First-principles data

With SCAN+rVV10, we obtain for monoclinic SrGe2P2 [C2/m] a density of states N(E) averaged over approximately E_F ± 0.4 eV of 0.072 states/eV per atom. Calculations on trigonal Mo2B [P-31m] with HISS yield a density of states N(E) averaged over approximately E_F ± 0.4 eV of 0.386 states/eV per atom and a highest Γ-point phonon frequency of the simulation cell of 730.2 cm^-1. Calculations on hexagonal Ti3C2P [P6_3/mmc] with HSE12s yield a density of states N(E) averaged over approximately E_F ± 0.4 eV of 0.273 states/eV per atom. With PBEsol+SOC, we obtain for orthorhombic Mn2N [Pnnm] a density of states N(E) averaged over approximately E_F ± 0.4 eV of 0.761 states/eV per atom, a maximum local spin moment of 2.119 Bohr magnetons and a largest orbital moment magnitude on any atom of 0.016 Bohr magnetons. Experiment gives Mn2N (orthorhombic, Pbcn) an ordered moment of 1.6 μB (for Mn, 120 K). With r²SCAN, we obtain for CsCl-type CoSi a density of states N(E) averaged over approximately E_F ± 0.4 eV of 0.494 states/eV per atom, a spin polarization near E_F of -63.29 % and a maximum local spin moment of 0.967 Bohr magnetons. With HSE06, we obtain for orthorhombic Nb2Ni [Fmmm] a density of states N(E) averaged over approximately E_F ± 0.4 eV of 0.632 states/eV per atom and a highest Γ-point phonon frequency of the simulation cell of 262.4 cm^-1. With PBEsol, we obtain for tetragonal HfSc5Ru4Ga2 [I4/mmm] a density of states N(E) averaged over approximately E_F ± 0.4 eV of 0.430 states/eV per atom, a shear modulus (VRH average) of 68.45 GPa, a polycrystalline Young's modulus (Hill) of 175.4 GPa, a highest Γ-point phonon frequency of the simulation cell of 303.7 cm^-1, an alloy formation enthalpy from the P4/mmm parent compounds Sc3Ru2Ga and Hf3Ru2Ga of -45.44 meV per atom and a ν (Hill average) of 0.281. With PBEsol, we obtain for monoclinic Hf3Fe2CoPt6 [C2/m] (remark: doubtful: it relaxed to a cell whose proportions differ from the given one's by over 8%) a density of states N(E) averaged over approximately E_F ± 0.4 eV of 0.605 states/eV per atom, a spin polarization near E_F of -76.97 %, a shear modulus (VRH average) of 120.0 GPa, a polycrystalline Young's modulus (Hill) of 307.3 GPa, a highest Γ-point phonon frequency of the simulation cell of 214.7 cm^-1 and a maximum local spin moment of 2.115 Bohr magnetons.